First-principles data

Crystal	Space group	Functional	Remark	Result
Cs2Mg2SnTe4	C2/m	HSE06 hybrid DFT	without LO-TO splitting	highest optical phonon frequency at Γ 288 cm⁻¹
Ba3Sc4O9	R-3m	SevenNet-0 (machine-learned potential)	-	elastic tensor component C44 40.75 GPa; ν_H 0.281; aggregate compressional wave velocity V_P 6.237 km/s; S-wave velocity of the polycrystalline material 3.442 km/s; Debye characteristic temperature from elastic data 464.7 K